Simulation summary

formula	space group	case	theory	remark	result
MgCdO2	R-3m	-	PET-OMat-S (machine-learned potential)	-	cell volume per atom 11.6 Å³/atom
Au5In	P-62m	-	DFT (LDA)	without LO-TO splitting	highest-frequency Γ mode without LO–TO splitting 176 cm-1
TaNb4Mo	Cmmm	uniaxial strain ε = -1% along [100]	DFT (r2SCAN)	-	lowest Γ-point phonon frequency excluding acoustic modes (imaginary reported as negative) 113.7 cm-1
Cd3Be3S5Te	P3m1	-	r2SCAN+D4	doubtful: it includes the strain energy of another functional's geometry	formation enthalpy -0.77 eV/atom
Rb2HOBr	P2_1/m	-	DSH	-	theoretical smallest direct gap 7.566 eV
LiRhSe2	R-3m	-	DFT (r2SCAN)	-	cell volume per atom 18.3 Å³/atom
MgRuAs	P4/nmm	-	rMS-RPBEl	-	theoretical band gap Eg 0.00 eV
Ti2RhPtSi2	P-6m2	-	DFT (r2SCAN)	without LO-TO splitting	highest-frequency Γ mode without LO–TO splitting 350 cm-1
InAl5P3Sb3	P3m1	-	hybrid DFT (HSE06)	-	elastic tensor component C13 34.33 GPa; elastic tensor component C33 138.0 GPa; elastic tensor component C44 32.22 GPa; νH 0.262; calculated Vickers hardness (empirical relation) 5.590 GPa; vL (polycrystal) 5.468 km s⁻¹
SrAgPt2Sn	I-4m2	lattice fixed to that of SrMgPt2Sn	DFT (PBEsol)	-	ρ0λ along c 15.44 10⁻¹⁶ Ω m²
TiV3C4	Pmm2	-	AM05	-	formation enthalpy 0.08 eV/atom
LaPdMnGe2	I-4m2	(110) biaxial strain, ε = +2%	WC	-	density of electronic states g(E) within roughly 0.2 eV on either side of the Fermi level 0.479 states/eV per atom; spin polarisation of the electronic states near the Fermi level -0.98 %; maximum local spin moment 3.527 μ_B
Pb4HgS5	R-3m	-	revPBE0	-	lowest Γ-point phonon frequency excluding acoustic modes (imaginary reported as negative) -47.93 cm-1
Rh4IrAl5	P4/mmm	-	DFT (r2SCAN)	-	cell volume per atom 13.2 Å³/atom
BaMgCu	P4/nmm	-	WC	doubtful: it relaxed to a cell whose proportions differ from the given one's by over 8%	theoretical band gap Eg 0.00 eV
InPd2Cu	Fm-3m	-	DFT (PBEsol)	-	formation enthalpy -0.39 eV/atom